Computed values

- scission of the Si–N bond in a corner Si(NH$_{2}$)-NH moiety of the Si$_{4}$(NH)$_{6}$ cage, a molecular model of silicon nitride with H substituents at the remaining corners, by H$_{3}$PO$_{4}$ in an aqueous medium, 3 extra explicit H2O, [etchant] = 1 M, direct route, no adduct: ωB97M-V/C-PCM//B3LYP-D4 (remark: this method missed its lab check) relative Gibbs energy of the pre-reactive complex (25 °C, separated reactants as zero) -0.7 kJ/mol, transition-state free energy relative to infinitely separated reactants at 25 °C (Si–O bond forms as Si–N bond breaks) 19.0 kJ/mol, Gibbs energy ΔG of the post-reactive complex relative to the reactants at infinite separation (25 °C) -132.7 kJ/mol